{"formula": "Zr2SO3I4", "sg": "#1", "xc": "HSE06+D3", "mean distance from O to its nearest neighbour [Å]": 1.537}
{"formula": "intermetallic Sc3Ru2IrAl3", "sg": "#189", "case": "(10-10) facet, film 17.6 angstroms in thickness", "xc": "HSE06", "density of states within about 0.2 eV of the Fermi level [states/eV per atom]": 0.427}
{"formula": "iron gold antimonide (FeAuSb4)", "sg": "#14", "case": "(010) facet, film 9.6 angstroms in thickness", "xc": "PBEsol", "mean distance to the nearest neighbour [Å]": 2.532, "distance between the film's outermost nuclei [Å]": 7.641, "shortest distance between two atoms [Å]": 2.430}
{"formula": "hafnium titanium nitride (Hf3Ti4N7)", "sg": "#166", "case": "H-on-N substitution (H(N)) (site 4 of 4), 4.76% H doping", "xc": "rev-vdW-DF2", "density of states within about 0.4 eV of the Fermi level [states/eV per atom]": 0.370}
{"formula": "Zn7Ga3", "sg": "P-1", "case": "neutral Ga-on-Zn antisite (site 3 of 4), 30-atom cell, Zn-rich", "xc": "LDA", "remark": "doubtful: it includes the strain energy of another functional's geometry", "formation energy [eV]": -0.14}
{"formula": "intermetallic UGa3", "sg": "#221", "case": "Cd-on-Ga substitution (Cd(Ga)), on 1 of 24 sublattice sites", "xc": "HSE06", "density of states within about 0.4 eV of the Fermi level [states/eV per atom]": 0.327, "net spin moment of the cell [μB]": 0.000}
{"formula": "HfRh6Ge3P", "sg": "#187", "xc": "optB88-vdW", "density of states within about 0.4 eV of the Fermi level [states/eV per atom]": 0.471}
{"formula": "ordered Si0.5Sn0.5", "sg": "#58", "case": "(001) facet, 10.6 Å thick hydrogen-passivated film", "xc": "PBEsol", "computed band gap [eV]": 1.13}
{"formula": "zirconium gallium carbide (Zr4GaC2)", "sg": "#63", "xc": "r2SCAN+SOC", "density of states within about 0.4 eV of the Fermi level [states/eV per atom]": 0.469}
{"formula": "intermetallic Ta3Al", "sg": "#63", "case": "(010) facet, film 14.2 angstroms in thickness", "xc": "HSE06", "work function [eV]": 4.50}
{"formula": "cesium magnesium silver selenide (CsMgAgSe2)", "sg": "#12", "xc": "HSE06", "computed widest gap near the Fermi level [eV]": 3.087, "computed gap between filled and empty levels [eV]": 3.087}
{"formula": "intermetallic LaCo2Ga5", "sg": "#71", "xc": "BEEF-vdW", "density of states within about 0.2 eV of the Fermi level [states/eV per atom]": 0.536}